| Compound | Space group | Case | Method | Remark | Result |
|---|---|---|---|---|---|
| V6Mo | - | (100)-oriented slab, ≈9-Å-thick layer, film plane {332} in the underlying cubic frame, outermost V exchanged for Nb | r2SCAN | - | work function 3.61 eV |
| RuRh2 | I4/mmm | - | r2SCAN | - | density of states within about 0.2 eV of the Fermi level 0.925 states/eV per atom; mean Fermi velocity 5.786 10⁵ m/s |
| K5H4F | Immm | - | HSE06 | - | volume 21.9 Å³ per atom |
| Sr6S5Se | C2/m | (010) surface, 19.1 Å film | r²SCAN+rVV10 | - | electron affinity 1.83 eV |
| WPt2Ni | I4/mmm | (100) surface, 7.6 Å thick | PBEsol | - | density of states within about 0.2 eV of the Fermi level 0.722 states/eV per atom |
| SrAg2GaSi | I4mm | (100) surface, 8.9 Å thick | r2SCAN | - | density of states within about 0.2 eV of the Fermi level 0.305 states/eV per atom |
| Zr3C2N | - | (10-10)-oriented slab, ≈8-Å-thick layer, film plane {211} in the underlying cubic frame, outermost C exchanged for O | HSE06 | - | work function 3.55 eV |
| RhCo6Pt | P4/mmm | Cu_{Pt} center, substituted fraction x = 1/4 | PBEsol+DMFT | - | largest lasting moment of a d shell in the paramagnet 0.840 μB; largest instantaneous moment of a d shell 1.653 μB |
| Mn9SiGe2 | P-3m1 | - | vdW-DF-C09 | doubtful: it includes the strain energy of another functional's geometry | energy of mixing from Mn3Ge and Mn3Si in the Pm-3m structure 33.73 meV/atom |
| Ga2AlB2As5 | Cm | (010) surface, 7.4 Å thick | r²SCAN+SOC | - | electron affinity 4.23 eV |
| BaPdSeS | P21/m | - | HSE06 | - | calculated band gap 1.26 eV |
| orthorhombic Ba2SiO4 | Pnma | vanadium-on-Si substitution, substituted fraction x = 1/4 | r2SCAN | - | net spin moment of the cell 1 μB; largest spin moment on one atom 0.720 μB |